Within r²SCAN on HSE06 geometries, Co replacing In (Co_{In}) in cubic In2O3 (charge 0, spin 2, on the In site with 6 O at a mean 2.18 Å, about S6 symmetry, nucleus: In with 6 O at 2.13 to 2.24 Å, 3.81 Å from the atom with the most spin, mean of 6 alike) (remark: the sign means little, as η is near 1) is found to have an indium-115 quadrupole coupling constant eQV_zz/h of 110 MHz.
Within r²SCAN on HSE06 geometries, an In-site vacancy (V_{In}) in monoclinic ZnGaInO4 [P2/m] (Ga and Zn ordered in rows, charge -1, spin 1, on the In site with 6 O at a mean 2.19 Å, about C2h symmetry, nucleus: In with 6 O at 2.15 to 2.21 Å, 3.82 Å from the atom with the most spin, mean of 2 alike) (remark: this charge is never the stable one) is found to have an indium-115 quadrupole coupling constant eQV_zz/h of 140 MHz and a site spin magnetisation (Voronoi-cell integration) of 0.000 electrons.